Simulation summary

crystal, case, functional, remark, initial-state O 1s core-level binding energy shift relative to the O average in the defect-free film [eV], "O 1s binding energy shift in the initial-state approximation, relative to the same atom without the defect [eV]"
a-InGaZnO₄ model prepared by cooling at 3 K/ps, "O atom (bonded to 2 In and 2 Ga; 3.98 Å from the defect) at interstitial H (charge +1; as a hydroxyl; nearest metals Ga at 2.3 Å, In at 2.5 Å, In at 2.8 Å, In at 3.1 Å and Zn at 3.2 Å)", r2SCAN meta-GGA, "not checked against measurements; a learned potential made the glass; without the cell's charged background, about 0.2 eV higher per unit of positive charge; with the core hole its sign may differ", 0.20, 0.44